At the PET-MAD-S 1.6+D3(BJ) (machine-learned potential) level, rhombohedral TiSiC2 in R3m, no. 160 ((0001)-plane biaxial strain: +2%) shows a total energy per atom referenced to zero strain of 11.39 meV atom⁻¹ and an average in-plane stress (tensile positive) of 7.626 GPa.
According to GW (G₀W₀@PBE), zinc blende boron monophosphide in F-43m, no. 216 has a calculated band gap Eg of 1.92 eV. Measurements on it find a band gap of 2.0 eV (adamantine, 300 K).
At the GGA-PBEsol level, face-centered cubic palladium shows a c44 of 75.96 GPa, a VRH Poisson's ratio of 0.380, a polycrystalline longitudinal sound velocity of 4.751 km/s, a shear sound speed (polycrystalline) of 2.090 km/s and an elastic Debye temperature θD of 287.7 K. Experimentally, it has a C44 of 71.1 GPa (single crystal), a Poisson's ratio of 0.39 (fcc, 298 K, annealed), a longitudinal speed of sound of 4540 m/s, or 4.54 km/s (fcc, 293 K), a transverse speed of sound of 1932 m/s, or 1.932 km/s (polycrystal, 293 K) and a Debye temperature of 273 K.
At the GGA-PBEsol level, tetragonal Pt2Si (diplatinum silicide) in I4/mmm, no. 139 ((001)-plane biaxial strain: +3%) (remark: without LO-TO splitting) shows a highest optical phonon frequency at Γ of 336 cm⁻¹.